DFT results

Q: What does HSE06 give for Ca5N2SeS [Cm]?
A: The energy of mixing from Ca5N2Se2 and Ca5N2S2 in the C2/m structure is 2.456 meV/atom.